{"formula": "Ir₂Sr₂Si", "sg": "C2/c, no. 15", "xc": "r²SCAN", "zz component of the Sr electric-field-gradient tensor in its principal axis system [×10²¹ V/m²]": 12.3, "asymmetry parameter η of the Sr EFG tensor": 0.90, "Sr quadrupolar coupling magnitude [MHz]": 90.7, "frequency of the uppermost Sr NQR line [MHz]": 14.1, "zz component of the Si electric-field-gradient tensor in its principal axis system [×10²¹ V/m²]": -3.98, "asymmetry parameter η of the Si EFG tensor": 0.68}
{"formula": "AlGa₂Ir₂CoZr₃", "sg": "Amm2, no. 38", "xc": "r²SCAN", "zz component of the Co electric-field-gradient tensor in its principal axis system [×10²¹ V/m²]": 11.9, "asymmetry parameter η of the Co EFG tensor": 0.14, "Co quadrupolar coupling magnitude [MHz]": 121, "frequency of the uppermost Co NQR line [MHz]": 25.8, "zz component of the Ga electric-field-gradient tensor in its principal axis system [×10²¹ V/m²]": 3.55, "asymmetry parameter η of the Ga EFG tensor": 0.34}